Formula  System  Functional  Remark  Result
amorphous HfO₂ surface with an OH density of 6.7 nm⁻²  reaction [C3H3N2]H* + Hf(NMe2)4 → [C3H3N2]Hf(NMe2)3* + HNMe2 (Hf(NMe2)4 = tetrakis(dimethylamido)hafnium) at a full inhibitor layer of imidazole (bound by imidazole + OH* → C3H3N2* + H2O; 3.3 per nm²), surface cell area 1.19 nm²  ωB97M-V//r²SCAN+rVV10  not checked against measurements; one patch of a glass that a learned potential made  transition-state energy relative to the separated reactants -1.00 eV; adsorbed-product state energy with respect to the isolated reactants -2.09 eV; overall reaction energy, separated reactants to separated products -1.29 eV
pristine TiN(100)  bis(ethylcyclopentadienyl)ruthenium adsorbed on a full inhibitor layer of methanesulfonic acid (bound by MeSO3H → CH3SO3* + ½ H2; 5.6 per nm²), surface cell area 1.78 nm²  r²SCAN+rVV10  not checked against measurements  molecular adsorption energy (negative if bound) -0.67 eV
clean W(110) surface  bis(ethylcyclopentadienyl)ruthenium adsorbed on a full inhibitor layer of butanethiol (bound by BuSH → C4H9S* + ½ H2; 6.1 per nm²), surface cell area 1.48 nm²  r²SCAN+rVV10  not checked against measurements  molecular adsorption energy (negative if bound) -0.45 eV